DFT results

amorphous In-Zn-O with In:Zn = 1:2, Zn atom (bonded to 4 O; 3.32 Å from the defect) at an O vacancy holding one H (charge -1; as H on metal; the missing O was bonded to 1 In and 2 Zn; nearest metals Zn at 1.8 Å, Zn at 2.0 Å, In at 2.2 Å, In at 3.2 Å and Zn at 3.3 Å) | DFT-r2SCAN (remark: not checked against measurements; a learned potential made the glass; it may ionize in a larger cell; metals trap two of the electrons, and in HSE06 such forms are almost never as stable as charge +1; without the cell's charged background, about 0.2 eV higher per unit of positive charge; with the core hole its sign may differ) | Zn 1s binding energy shift without final-state effects, relative to the Zn average in the defect-free film 0.64 eV | initial-state Zn 1s core-level binding energy shift relative to the same atom in the defect-free structure 0.21 eV